Computed values

- Sc4C2SbP [P-6m2, no. 187]: PBEsol density of states within about 0.4 eV of the Fermi level 0.263 states/eV per atom
- Ge10Sn3SiC2 [Cm, no. 8]: PBEsol formation energy 0.34 eV/atom
- TiAu4 [I4/m, no. 87]: r2SCAN lattice constant a 6.533 Å, lattice constant c 3.971 Å [expt.: a = 6.485 Å (NiMo4 type)]
- CoCrO4 (cobalt(II) chromate) [Cmcm, no. 63], (110) face, slab thickness = 4.5 Å: HSE06 magnetic moment 0.50 μB/atom
- SrPd2SnAs [Cmme], Si substituting for As, 1 in 6: HSE06 substitution energy 0.33 eV
- Pt3CuAl2 [P4/mmm, no. 123], point defect V_Cu⁰, 24-atom supercell: r2SCAN density of states within about 0.4 eV of the Fermi level 0.300 states/eV per atom
- Ca2Pt3CuAl4 [P-4m2, no. 115], point defect V_Pt⁰ (4-fold site), 30-atom supercell: r2SCAN mean outward shift of the defect site's first shell of neighbours -0.265 Å, largest shift of a host atom 0.291 Å
- RbCu4Se3 [P4/mmm], Zn substituting for Cu, 1 in 16: MACE-MPA-0 (machine-learned potential) substitution energy -0.75 eV
- Li2CuAsS4 [I-42m, no. 121], point defect Sb_S, 1 out of 20: MACE-MPA-0 (machine-learned potential) substitution energy 1.50 eV
- Nb2V3Fe [P63/mmc, no. 194], (10-10) face, slab thickness = 8.6 Å: PBEsol surface energy 2.94 J/m2
- HfMn4As2 [P42/mnm], (001) surface, 9.4 Å film: HSE06 magnetic moment 1.95 μB/atom
- Ba4CaSn3O12 [Im-3m, no. 229], point defect C_i⁰, 40-atom supercell: PBEsol largest shift of a host atom 1.097 Å